{"compound": "niobium tungsten molybdenum selenide (NbWMoSe₆)", "space_group": "Cm, monoclinic", "method": "r2SCAN+D3(BJ)", "average layer spacing d_avg [Å]": 6.378}
{"compound": "titanium zirconium molybdenum telluride (Ti₂ZrMoTe₈)", "space_group": "P2/m, monoclinic", "method": "r2SCAN+rVV10", "remark": "not the ground state", "average layer spacing d_avg [Å]": 6.653}
{"compound": "AgCrO₃F", "space_group": "C2/m, monoclinic", "method": "HSE06+D3", "average layer spacing d_avg [Å]": 4.938}
{"compound": "NbWS3Se", "space_group": "P21/m", "method": "r2SCAN+D3(BJ)", "average layer spacing d_avg [Å]": 6.207}
{"compound": "TaSnS4", "space_group": "P21/m", "method": "r2SCAN+D3(BJ)", "average layer spacing d_avg [Å]": 5.868}
{"compound": "ordered Hf₀.₈Zr₀.₂S₂", "space_group": "C2/m, monoclinic", "method": "HSE06+D3", "average layer spacing d_avg [Å]": 6.022}
{"compound": "vanadium tin platinum sulfide (VSnPtS₆)", "space_group": "Cm, monoclinic", "method": "rVV10", "average layer spacing d_avg [Å]": 5.442}
{"compound": "ordered WS₁.₅Te₀.₅", "space_group": "C2/m, monoclinic", "method": "r2SCAN+D3(BJ)", "average layer spacing d_avg [Å]": 6.504}
{"compound": "niobium tungsten molybdenum sulfide (Nb₂WMo₂S₁₀)", "space_group": "Cm, monoclinic", "method": "r2SCAN+D3(BJ)", "average layer spacing d_avg [Å]": 6.024}
{"compound": "lead tin sulfide (PbSnS₂)", "space_group": "P2₁/c, monoclinic", "method": "r2SCAN+rVV10", "average layer spacing d_avg [Å]": 5.736}
{"compound": "In5GaSe3S3", "space_group": "Cm", "method": "HSE06+D3", "average layer spacing d_avg [Å]": 8.424}
{"compound": "tellurium trioxide", "space_group": "C2/m, monoclinic", "method": "HSE06+D3", "average layer spacing d_avg [Å]": 4.859}
{"compound": "W₂MoS₄Te₂", "space_group": "Cm, monoclinic", "method": "HSE06+D3", "average layer spacing d_avg [Å]": 6.609}
{"compound": "ordered SnSe₁.₅Te₀.₅", "space_group": "Pm, monoclinic", "method": "HSE06+D3", "average layer spacing d_avg [Å]": 6.455}
{"compound": "ZrSn₂S₂Se₄", "space_group": "Cm, monoclinic", "method": "HSE06+D3", "average layer spacing d_avg [Å]": 6.303}
{"compound": "tungsten vanadium sulfide (WVS₄)", "space_group": "Cm, monoclinic", "method": "r2SCAN+D3(BJ)", "average layer spacing d_avg [Å]": 5.973}